Calculated properties

r2SCAN+rVV10 gives Ba2P (space group P6_3/mmc) a total magnetic moment per atom of 0.00 μB per atom.